DFT results

## nonpolar o-phase (Pbcn) HfO2 (100) film with 6 layers of metal ions and vacuum on both sides, top and bottom surfaces each with 1 H2O added per 30 Å², Miller indices of the 4.9 × 5.7 × 5.2 Å cell
PBEsol on r²SCAN+rVV10 geometries results
remark: not checked against measurements; sensitive to the arrangement of H
magnitude of the difference between its faces' vacuum levels: 0.00 eV